{"formula": "tetragonal Cr1 Mg1 Pd6(112)", "sg": "P4/mmm, tetragonal", "case": "top layer Cr1 Mg1 Pd6, then Cr1 Mg1 Pd6", "xc": "r2SCAN", "moment within spheres of topmost atoms (Cr) [μB]": 3.62}
{"formula": "tetragonal Eu1 Ir1 Si3(100)", "sg": "I4mm, tetragonal", "case": "top layer Eu1 Ir1 Si3, then Eu1 Ir1 Si3", "xc": "r2SCAN", "moment within spheres of topmost atoms (Eu) [μB]": 6.78}
{"formula": "hexagonal Ba1 Ga1 Gd1 O7 Zn3(10-10)", "sg": "P6_3mc, hexagonal", "case": "top layer half a plane of O, then BaGdZn", "xc": "r2SCAN", "moment within spheres of topmost atoms (Gd) [μB]": 6.78}
{"formula": "trigonal Cr2 Te3(10-11)", "sg": "P-31c, trigonal", "case": "top layer half a plane of Cr, then Te", "xc": "r2SCAN", "moment within spheres of topmost atoms (Cr) [μB]": 3.58}
{"formula": "monoclinic Ag2 F14 Zn1 Zr2(100)", "sg": "C2/m, monoclinic", "case": "top layer AgF3, then Zr", "xc": "r2SCAN", "moment within spheres of topmost atoms (Ag) [μB]": 0.42}
{"formula": "LaCoSb2", "sg": "P4/nmm", "case": "(100) surface, ending in LaCoSb2 over LaCoSb2", "xc": "r2SCAN", "moment within spheres of topmost atoms (Co) [μB]": 1.46}
{"formula": "Sn2MoO6", "sg": "P42/mnm", "case": "(001) surface, ending in SnO2 over MoO2", "xc": "r2SCAN+U", "moment within spheres of topmost atoms (Mo) [μB]": 0.00}
{"formula": "YTi2Al4", "sg": "I4/mmm", "case": "(101) surface, ending in 2 Al over Ti", "xc": "r2SCAN", "moment within spheres of topmost atoms (Ti) [μB]": 1.03}
{"formula": "hexagonal Au1 Ce1 Ge1(10-10)", "sg": "P6_3mc, hexagonal", "case": "top layer half a plane of Ce, then AuGe", "xc": "r2SCAN", "moment within spheres of topmost atoms (Ce) [μB]": 1.04}
{"formula": "monoclinic As1 Co3 O8(20-1)", "sg": "C2/m, monoclinic", "case": "top layer half a plane of Co, then 4 O", "xc": "r2SCAN+U", "moment within spheres of topmost atoms (Co) [μB]": 0.00}
{"formula": "trigonal Co1 O6 Sn1 Te1(10-12)", "sg": "P-31c, trigonal", "case": "top layer 2 O, then O", "xc": "r2SCAN+U", "moment within spheres of topmost atoms (Co) [μB]": 2.56}
{"formula": "β-CuB4O7(110)", "case": "top layer BO, then 3 O", "xc": "r2SCAN", "moment within spheres of topmost atoms (Cu) [μB]": 0.70}
{"formula": "cubic Au1 Mn3 N1(110)", "sg": "Pm-3m, cubic", "case": "top layer half a plane of Mn, then MnAuN", "xc": "r2SCAN", "moment within spheres of topmost atoms (Mn) [μB]": 3.61}
{"formula": "double perovskite Ba2HoRuO6(111)", "case": "top layer half a plane of Ho, then BaO3", "xc": "r2SCAN", "remark": "4f moments left out", "moment within spheres of topmost atoms (Ru) [μB]": 1.41}
{"formula": "rutile-type RhO2(101)", "case": "top layer O, then Rh", "xc": "r2SCAN", "moment within spheres of topmost atoms (Rh) [μB]": 0.10}
{"formula": "L21 Co2FeSi(110)", "case": "top layer Co2FeSi, then Co2FeSi", "xc": "r2SCAN", "moment within spheres of topmost atoms (Co) [μB]": 1.48, "moment within spheres of topmost atoms (Fe) [μB]": 3.16}